{"formula": "Ta₄MoRuC₂N₄", "sg": "Cm", "case": "(001)-plane biaxial strain: +1.5%, cell clamped out of plane", "xc": "LAK", "density of states within about 0.4 eV of the Fermi energy [states/eV per atom]": 0.394}